crystal & space group & system & theory & remark & theoretical band gap [eV] \\
\hline
Cs$_2$SnCl$_2$At$_2$ & I4/mmm, tetragonal & - & WC & - & 1.48 \\
PF$_4$ & P1, triclinic & same cell size and shape as AsF$_4$ & r2SCAN+D3(BJ) & - & 6.03 \\
LuSnO & P4/nmm & - & HSE06 & - & 0.00 \\
Hg$_2$Zn$_3$SSe$_4$ & R3m, rhombohedral & - & r2SCANh & - & 0.83 \\
PbCd$_3$S$_4$ (lead cadmium sulfide) & Pm, monoclinic & +2.25% biaxial (001) strain at constant perpendicular cell length & LAK & - & 1.38 \\
Ga$_6$AsP$_5$ & C222, orthorhombic & - & r2SCANh & - & 2.24 \\
gold(I) fluoride & - & atomically thin sheet, same cell size and shape as TlF & PBEsol & - & 0.76 \\
NiPt$_3$O$_8$ (nickel platinum oxide) & P$\bar{3}$m1, trigonal & +1.5% biaxial strain parallel to (0001) & HSE06 & - & 1.94 \\
intermetallic Ag$_2$CuAu$_3$ & P3m1, trigonal & - & r2SCAN & - & 0.00 \\
intermetallic Zn$_2$GaMg & Pmma, orthorhombic & +1% [001] uniaxial strain & r2SCAN+SOC & - & 0.00 \\
Au$_2$MgSiSeTe$_3$ & P1, triclinic & - & HSE06 & - & 1.41 \\
LaFBr$_2$ & R3m, rhombohedral & same cell size and shape as LaFI$_2$ & HSE06+D3 & doubtful: two programs disagree under rev-vdW-DF2 & 5.38 \\
carbon ditelluride & Pbcn, orthorhombic & - & DD-PBE0 & - & 1.86 \\
In$_4$AlN$_4$As & R3m, rhombohedral & - & HSE06 & - & 0.00 \\
InGa5Al2P2As6 & Fmm2 & -1.5% biaxial strain in the (001) plane & AK13 & - & 1.77 \\
BaRh3Pb2 & P6/mmm & - & r2SCAN & - & 0.00 \\